## polar orthorhombic (Pca21) Hf0.5Zr0.5O2 with Ba on 3.12% of the cation sites and compensating vacancies on 1.56% of the O sites, (111) film at +3% biaxial strain, one quasi-random Zr16Hf15BaO63 cell, uniform polarization reversal with oxygen crossing the cation planes, through Pbcm
LDA results
remark: not checked against measurements
activation barrier for ferroelectric switching: 162.2 meV per formula unit
relative energy of the reversed state (initial state = 0, dopants not redistributed): 2.4 meV per formula unit
spontaneous polarization P_s (half the switched charge along c): 70.4 μC/cm2

## wurtzite AlN doped with O (6.25% of anion sites), charge-compensated by cation vacancies (2.08% of cation sites), (0001) film at +1% biaxial strain, Al47N45O3 cell, lowest unconstrained path found for polarization reversal in 48 formula units
r2SCAN+rVV10 results
remark: not checked against measurements
activation barrier for ferroelectric switching: 79.9 meV per formula unit

## wurtzite-type AlN with yttrium substituted on 33.3% of the cation sites, (0001) thin film, -3% epitaxial strain, one Al32Y16N48 SQS supercell, lowest unconstrained path found for ferroelectric switching of 48 f.u.
GGA-PBEsol results
remark: not checked against measurements; the path passes a structure below both polar states
activation barrier for ferroelectric switching: 23.4 meV per formula unit

## wurtzite GaN with Li on 12.5% of the cation sites and P on 12.5% of the cation sites, stress-free, one quasi-random Ga36Li6P6N48 cell, lowest unconstrained path found for polarization reversal in 48 formula units
r²SCAN results
remark: not checked against measurements
activation barrier for ferroelectric switching: 82.9 meV per formula unit

## polar orthorhombic HfO2 (space group Pca2_1) with 3.12% of the cations replaced by Ca and 6.25% by Nb, stress-free, single Hf29Nb2CaO64 special quasirandom structure, collective polarization reversal through the Pbcm intermediate with oxygen crossing the cation planes
LDA results
remark: not checked against measurements
activation barrier for ferroelectric switching: 156.9 meV per formula unit
relative energy of the reversed state (initial state = 0, dopants not redistributed): -0.4 meV per formula unit
spontaneous polarization P_s (half the switched charge along c): 67.0 μC/cm2

## polar orthorhombic HfO2 (space group Pca2_1) with 3.12% of the cations replaced by Ba and 6.25% by Nb, 0 GPa, one Hf29Nb2BaO64 quasirandom supercell, spatially uniform +P to −P switching, tetragonal pathway
GGA-PBEsol results
remark: not checked against measurements
activation barrier for ferroelectric switching: 61.2 meV per formula unit
relative energy of the reversed state (initial state = 0, dopants not redistributed): -7.2 meV per formula unit
spontaneous polarization P_s (half the switched charge along c): 54.2 μC/cm2

## As-doped wurtzite GaN (2.08% anion substitution), free of stress, Ga48N47As per cell, easiest unconstrained route found for 180° polarization switching in 48 formula units
r2SCAN+rVV10 results
remark: not checked against measurements
activation barrier for ferroelectric switching: 115.9 meV per formula unit

## GaN (wurtzite), Zn content 16.7% and Si content 16.7% of cation sites, (0001) thin film, in-plane biaxial strain +2%, one Ga32Zn8Si8N48 quasirandom supercell, homogeneous ferroelectric switching along the path through the planar h-BN-like configuration
r²SCAN results
remark: not checked against measurements
activation barrier for ferroelectric switching: 480.2 meV per formula unit
relative energy of the reversed state (initial state = 0, dopants not redistributed): 1.5 meV per formula unit
spontaneous polarization P_s (half the switched charge along c): 129.3 μC/cm2